Calculated properties

formula; case; theory; remark; mean initial-state ΔEB(O 1s) relative to the same atoms with no defect [eV]
amorphous InGaZnO4 of low density (4.75 g/cm³); "10 O atoms (those within 4 Å of the defect) at interstitial H (charge -1; as H on metal; nearest metals Ga at 1.6 Å, Ga at 2.0 Å, Ga at 2.8 Å, Zn at 3.3 Å and In at 3.4 Å)"; DFT (r2SCAN); "not checked against measurements; a learned potential made the glass; usually not the lowest form at this charge; without the cell's charged background, about 0.2 eV higher per unit of positive charge"; -0.20